orthorhombic EuBrI in Pnma, Br-site Cl, substituted fraction x = 1/8 by r²SCAN -> net spin magnetization integrated over the cell 56 Bohr magnetons, maximum spin magnetic moment on a single atom 6.969 Bohr magnetons
rhombohedral ZnIn₂TiO₆ in R3, O-site N (3-fold site), substituted fraction x = 1/24 by r²SCAN -> net spin magnetization integrated over the cell 1 Bohr magnetons, maximum spin magnetic moment on a single atom 0.661 Bohr magnetons
YInO3 in P63cm, Dy substituting for Y (site 2 of 2), 1 in 6 by r²SCAN -> net spin magnetization integrated over the cell 5 Bohr magnetons, maximum spin magnetic moment on a single atom 4.833 Bohr magnetons
orthorhombic Ti₃Pt₂Zn in Pmma, Ti-site Hf (next to 4 Pt, 4 Ti and 4 Zn), substituted fraction x = 1/12 by HISS (remark: doubtful) -> net spin magnetization integrated over the cell 9.432 Bohr magnetons, maximum spin magnetic moment on a single atom 0.934 Bohr magnetons
rhombohedral LiSr₃TaO₆ in R-3c, neutral vacant Sr site, 44-atom simulation cell by r²SCAN -> net spin magnetization integrated over the cell 2 Bohr magnetons, maximum spin magnetic moment on a single atom 0.178 Bohr magnetons
In5AlAs2Sb4 in Pm, Hf substituting for In (site 1 of 5), 1 in 10 by SCAN+rVV10 (remark: doubtful: the moment doesn't fit the electron count, so bands are partly filled on this k-mesh) -> net spin magnetization integrated over the cell 0.754 Bohr magnetons, maximum spin magnetic moment on a single atom 0.324 Bohr magnetons
monoclinic Li₄Ca₂MgSi₂N₆ in C2/m, Li-site Pb, substituted fraction x = 1/12 by r2SCAN+rVV10 -> net spin magnetization integrated over the cell 1 Bohr magnetons, maximum spin magnetic moment on a single atom 0.082 Bohr magnetons
hexagonal calcium nitride chloride in P6₃/mmc, neutral vacant N site, 32-atom simulation cell by r2SCAN+D4 (remark: doubtful) -> net spin magnetization integrated over the cell 0.333 Bohr magnetons, maximum spin magnetic moment on a single atom 0.013 Bohr magnetons